First-principles data

At the PET-OMAD-S (machine-learned potential) level, Mg_Al (site 2 of 5) in GaAl5Sb6 (No. 6) (1 out of 10) shows a substitution energy of 0.28 eV. According to DFT (PBEsol), N_C (next to 3 Si and 1 Sn) in Sn2Si3C4Ge (No. 156) (1 out of 16) (remark: doubtful: it includes the strain energy of another functional's geometry) has a substitution energy of -0.16 eV. At the r2SCAN meta-GGA level, Hg_Al in ScAlN2 (No. 166) (1 out of 8) shows a substitution energy of 8.01 eV. According to DFT (PBEsol), Nb_Ta (site 2 of 2) in ScAlTa2O8 (No. 44) (1 out of 6) has a substitution energy of 0.51 eV. According to DFT (PBE), P_O (site 4 of 6) in CdZn5O6 (No. 156) (1 out of 24) has a substitution energy of 4.42 eV. According to DFT (PBE), Sr_Ba in BaAgBi (No. 194) (1 out of 8) (remark: doubtful: it includes the strain energy of another functional's geometry) has a substitution energy of 0.24 eV. At the DFT-LDA level, Ta_Nb in Nb2CN (No. 164) ((0001)-oriented, in-plane biaxial strain of +2%, 1 of 18 sites doped) (remark: doubtful: it includes the strain energy of another functional's geometry) shows a substitution energy of -0.02 eV. At the DFT (PBE) level, S_P in In2PSb (No. 160) (1 out of 7) shows a substitution energy of -0.24 eV. According to DFT (PBE), Ta_W in WAl4 (No. 87) (1 out of 5) has a substitution energy of -0.31 eV. At the PBE+D3(BJ) level, La_Zr in HfZrSnS6 (No. 156) (1 out of 4) shows a substitution energy of 1.26 eV. At the r2SCAN meta-GGA level, I_Te (next to 2 Mn and 2 Zn) in MnZn2Te3 (No. 8) (1 out of 18) (remark: doubtful: it includes the strain energy of another functional's geometry) shows a substitution energy of 1.21 eV. At the RPBE level, P_C in carbon (C) (No. 141) ((001)-oriented, in-plane biaxial strain of -1%, 1 of 32 sites doped) (remark: doubtful: it includes the strain energy of another functional's geometry) shows a substitution energy of 7.00 eV.